Formula; Space group; System; Functional; Remark; Result
adsorbate-free Si(100) with buckled Si-Si dimers in a p(2×2) arrangement; -; "surface Si atom (bonded to H and 3 Si; 0.3 Å below the adsorbate-free surface's top heavy atom) beside reacted CF3COOH (split into C2F3O2 (on Si) and H (on Si)), surface coverage 0.85 nm⁻²"; r2SCAN+rVV10; other products may be lower; "d_Si-H 1.49 angstrom; shortest Si–Si bond length 2.33 angstrom; upper end of the Si–Si bond-length range 2.38 angstrom"
clean RuAl(110) surface; -; Si atom (bonded to 2 H, and to 2 Ru of the surface) of intact adsorbed SiH2, surface coverage 1.00 nm⁻²; r2SCAN+rVV10; at best metastable, as a reacted form is lower; "d_Si-H 1.50 angstrom; Si–Ru bond length to the surface 2.39 angstrom; z coordinate relative to the highest non-hydrogen atom of the slab without adsorbate 1.9 angstrom"
bare CoSi2(111), ending in a Si-Co-Si trilayer; -; "Si atom (in H7NSi3; bonded to 2 H and N, and to Co of the surface; one of 2 alike) of reacted trisilylamine (split into H7NSi3 (on Co and Si), H (on Co) and H (on Co and Si)), coverage 0.91 per nm²"; r2SCAN+rVV10; other products may be lower; "d_Si-H 1.49 angstrom; d_Si-N 1.86 angstrom; Si–Co bond length to the surface 2.26 angstrom; z coordinate relative to the highest non-hydrogen atom of the slab without adsorbate 1.7 angstrom"
Ir(111) (clean surface); -; "Si atom (in H3NSi3; bonded to H and N, and to 3 Ir of the surface) of reacted trisilylamine (split into H3NSi3 (on Ir) and 6 × H (on Ir)), surface coverage 0.98 nm⁻²"; r2SCAN+rVV10; other products may be lower; "d_Si-H 1.48 angstrom; d_Si-N 1.82 angstrom; shortest Si–Ir_surf bond distance 2.32 angstrom; maximum bond length r_max(Si–Ir_surf) 2.65 angstrom; z coordinate relative to the highest non-hydrogen atom of the slab without adsorbate 1.9 angstrom"
Cu(111) (clean surface); -; "Si atom (in H2ISi; bonded to 2 H and I, and to 3 Cu of the surface) of reacted SiH2I2 (split into H2ISi (on Cu) and I (on Cu)), surface coverage 1.14 nm⁻²"; r2SCAN+rVV10; other products may be lower; "d_Si-H 1.49 angstrom; d_Si-I 2.79 angstrom; shortest Si–Cu_surf bond distance 2.37 angstrom; maximum bond length r_max(Si–Cu_surf) 2.52 angstrom; z coordinate relative to the highest non-hydrogen atom of the slab without adsorbate 2.0 angstrom"
monoclinic HfO2(-111) hydroxylated to 2.3 bridged and 2.3 terminal OH groups/nm²; -; "Si atom (bonded to 3 H and N; one of 2 alike) of intact adsorbed trisilylamine, surface coverage 0.76 nm⁻²"; r2SCAN+rVV10; -; "d_Si-H 1.48 angstrom; d_Si-N 1.78 angstrom; z coordinate relative to the highest non-hydrogen atom of the slab without adsorbate 1.6 angstrom"
low-cristobalite SiO2 (101) facet terminated by single silanols at 4.9/nm²; -; "Si atom (in C2H7NSi; bonded to H and N, and to O of the surface) of the adsorbed product of the step O-SiH(NMe2)2* + H → O-SiH(NMe2)* + HNMe2 (earlier: SiH(NMe2)3 binds at O-H and loses NMe2 as HNMe2), surface coverage 0.61 nm⁻²"; r2SCAN+rVV10; the product may have lower forms; "d_Si-H 1.49 angstrom; d_Si-N 1.75 angstrom; Si–O bond length to the surface 1.63 angstrom; z coordinate relative to the highest non-hydrogen atom of the slab without adsorbate 1.6 angstrom"
bare W(110); -; "Si atom (in SiH; bonded to H, and to 4 W of the surface) of reacted SiH2Cl2 (split into SiH2 (on W) and 2 × Cl (on W)), coverage 0.88 per nm²"; r2SCAN+rVV10; other products may be lower; "d_Si-H 1.49 angstrom; shortest Si–W_surf bond distance 2.46 angstrom; maximum bond length r_max(Si–W_surf) 3.05 angstrom; z coordinate relative to the highest non-hydrogen atom of the slab without adsorbate 1.9 angstrom"
H-terminated Si0.5Ge0.5(100)-(2×1) (one H per dimer atom); -; "surface Si atom (bonded to H, Si and Ge, and to C of the adsorbate; level with the adsorbate-free surface's top heavy atom) beside reacted hexafluorobutadiene (inserted into a surface Ge-Si bond), surface coverage 0.82 nm⁻²"; r2SCAN+rVV10; "one random arrangement of the alloy; other products may be lower"; "d_Si-H 1.49 angstrom; bonded Si–Si distance 2.35 angstrom; d_Si-Ge 2.40 angstrom; Si–C bond length to the adsorbate 1.95 angstrom"
Ru(0001), with a quarter layer of O in hcp hollows (2×2); -; "Si atom (in SiH; bonded to H, and to O and 3 Ru of the surface; one of 2 alike) of reacted Si2H6 (split into 2 × SiH2 (on O and Ru) and 2 × H (on Ru)), coverage 0.99 per nm²"; r2SCAN+rVV10; other products may be lower; "d_Si-H 1.48 angstrom; Si–O bond length to the surface 1.71 angstrom; shortest Si–Ru_surf bond distance 2.36 angstrom; maximum bond length r_max(Si–Ru_surf) 2.72 angstrom; z coordinate relative to the highest non-hydrogen atom of the slab without adsorbate 0.8 angstrom"
CuAu-I ordered InGaAs2; #115; Si_Ga-H_i, layer-by-layer In/Ga ordering on (001) in place of the nearly random real alloy, charge q = 0, Cs-symmetric; RPBE at r2SCAN's lattice; -; Si-H bond distance at the defect in the 64-site cell with one k-point 1.528 angstrom
bare TiN(100); -; Si atom (bonded to H and 3 C) of intact adsorbed SiHMe3, coverage 0.86 per nm²; r2SCAN+rVV10; -; "d_Si-H 1.50 angstrom; d_Si-C 1.87 angstrom; z coordinate relative to the highest non-hydrogen atom of the slab without adsorbate 3.1 angstrom"
Mo(110) (clean surface); -; "Si atom (in ClH2Si; bonded to 2 H and Cl, and to 3 Mo of the surface) of the adsorbed product of the step SiH2Cl2 → SiH2Cl* + Cl*, surface coverage 0.89 nm⁻²"; r2SCAN+rVV10; the product may have lower forms; "d_Si-H 1.72 angstrom; d_Si-Cl 2.06 angstrom; shortest Si–Mo_surf bond distance 2.50 angstrom; maximum bond length r_max(Si–Mo_surf) 2.56 angstrom; z coordinate relative to the highest non-hydrogen atom of the slab without adsorbate 1.9 angstrom"
pristine α-Al2O3(0001); -; Si atom (bonded to 2 H and 2 N, and to O of the surface) of intact adsorbed SiH2(NHtBu)2, surface coverage 0.73 nm⁻²; r2SCAN+rVV10; "partly dissociated, with a bond stretched by over 18%; a bond of the surface opens"; "d_Si-H 1.48 angstrom; shortest Si-N bond distance 1.99 angstrom; largest bond length d(Si–N) 2.03 angstrom; Si–O bond length to the surface 1.73 angstrom; z coordinate relative to the highest non-hydrogen atom of the slab without adsorbate 2.0 angstrom"